transition-state theory on r²SCAN+rVV10 (no better than guessing on published processes) gives the initial uptake of tetrakis(dimethylamido)molybdenum after the inhibitor acetylacetone (enol) (100 Pa; a full layer wherever it stays) on bare W(110) versus amorphous Si3N4 with surface densities of 4.3 nm⁻² NH2 and 4.3 nm⁻² NH (precursor at 10 Pa) (remark: this method missed its lab check on sticking probabilities; first steps on ideal surfaces, not a film's selectivity; one patch of a glass that a learned potential made; the reference surface relaxed to a lower form; the slab has a lower form; this approach missed its lab check on selectivity) a log10 of the uptake rate on W(110) over that on Si3N4 (150 °C) of -16.4, a log10 of the uptake rate on W(110) over that on Si3N4 (250 °C) of -13.9 and a log10 of the uptake rate on W(110) over that on Si3N4 (350 °C) of -12.2.